We ran rev-vdW-DF2 on the band of the bend of OH bonded to Hf (mixed with the motion of the slab's own bonds; torsion of OH bonded to Si; one mode per cell) at the reacting site before the step Hf-O-H* + ZnEt2 → Hf-O-ZnEt* + C2H6 (earlier: HfCl4 binds at O-H and loses Cl as HCl, then H2O replaces the grafted group's Cl with OH, releasing HCl (three times)) on α-cristobalite SiO₂(101) slab bearing 4.9 single silanols (≡Si-OH) per square nanometer of surface (1.6 nm² surface cell) (remark: such values missed their lab check in r2SCAN+rVV10; less sure, as it couples to atoms that were held) and found that its harm. freq. is 637 1/cm.